Simulation summary

- Ga6Se5S in P3m1, at 3 GPa: MACE-MPA-0+D3(BJ) (machine-learned potential) (remark: without LO-TO splitting) highest zone-center phonon frequency 325 cm⁻¹
- Au₂AgNaSe₂ in C2/m, no. 12: PBEsol formation energy -0.26 eV per atom
- Pb3SnS4 in R-3m, at 2 GPa: HSE06 calculated band gap 0.37 eV
- Ag₄NiCa in P6̄m2, no. 187: SevenNet-0 (machine-learned potential) (remark: without LO-TO splitting) highest zone-center phonon frequency 219 cm⁻¹
- SiGe₃ in R3m, no. 160, -3% isotropic strain within the (0001) plane: PBEsol energy relative to the unstrained cell 23.99 meV/atom, mean in-plane stress, positive in tension -6.122 GPa
- Sc2C in P-3m1, -1% biaxial strain in the (0001) plane: LDA density of states within about 0.2 eV of the Fermi level 0.917 states/eV per atom, mean Fermi velocity 2.085 10⁵ m/s
- TiSiO4 in I-4m2: HSE06 (remark: doubtful) mean electron effective mass 3.55 electron masses
- Zn₂AgAu₂Ca in P3̄m1, no. 164, -2% isotropic strain within the (0001) plane: r2SCAN+SOC volume 18.8 Å³ per atom